* TiPd2 in I4/mmm, Ni substituting for Pd, 1 in 18: r2SCAN near-Fermi-level density of states (DOS, window half-width ≈ 0.4 eV) 0.611 states/eV per atom
* La2AuGe in P4/mmm, neutral gold self-interstitial (Au_i), calculated in a cell of 32 atoms: HSE06 near-Fermi-level density of states (DOS, window half-width ≈ 0.4 eV) 0.592 states/eV per atom
* HfTaSe3Te in P3m1, As substituting for Te, 1 in 4: HSE06+D3(BJ) near-Fermi-level density of states (DOS, window half-width ≈ 0.4 eV) 0.290 states/eV per atom
* Sr3Ta4O12 in Im-3, zirconium dopant on a strontium site (Zr_Sr), site fraction 1/6: PBEsol near-Fermi-level density of states (DOS, window half-width ≈ 0.4 eV) 0.281 states/eV per atom
* V14WMo in Cmmm: optB88-vdW near-Fermi-level density of states (DOS, window half-width ≈ 0.4 eV) 1.460 states/eV per atom
* CaZn2Ga3 in P6/mmm, In substituting for Zn, 1 in 12: HSE06 near-Fermi-level density of states (DOS, window half-width ≈ 0.4 eV) 0.312 states/eV per atom
* Zr3TiRh4 in P4/mmm, hafnium dopant on a zirconium site (Hf_Zr) (12-fold site), site fraction 1/12: HSE12s near-Fermi-level density of states (DOS, window half-width ≈ 0.4 eV) 0.675 states/eV per atom
* Ti4CO5 in P-1, neutral oxygen-site vacancy (V_O) (site 3 of 3), calculated in a cell of 30 atoms: PBEsol near-Fermi-level density of states (DOS, window half-width ≈ 0.4 eV) 0.372 states/eV per atom